Calculated properties

Q: What does PBE+D3(BJ) give for an ultrathin sheet of TiSnS2Se2 (space group P2/m, no. 10) (1 monolayer)?
A: The work function is 5.82 eV.

Q: What does PW91 give for HgGeSe2 (1 0 0) (space group Pmn21, no. 31) (5.9 Å thick layer)?
A: The work function is 5.42 eV.

Task: estimate the r²SCAN result for RuNi2Al3 (1 0 0) (space group Cmmm, no. 65) (4.0 Å thick layer).
Answer: work function 4.75 eV

Q: What does r²SCAN give for a thin (10-10)-oriented layer of AgTiGe (thickness t ≈ 12 Å (ordered-cell indices), Pd substitution at the outermost Ag sites) (remark: doubtful)?
A: The work function is 3.83 eV.

Task: estimate the r²SCAN result for Mo3CrN4 (11-20) (space group P-6m2, no. 187) (4.2 Å thick layer) (remark: doubtful).
Answer: work function 4.07 eV

Task: estimate the GGA-PBEsol result for Zr2VN3 (10-10) (space group P-3m1, no. 164) (10.9 Å thick layer) (remark: doubtful).
Answer: work function 3.37 eV

Q: What does GGA-PBE give for InSn (0 1 0) (space group Cmme, no. 67) (6.9 Å thick layer)?
A: The work function is 3.92 eV.

Task: estimate the revPBE result for RhTe2 (1 0 0) (space group Pnnm, no. 58) (10.8 Å thick layer).
Answer: work function 4.37 eV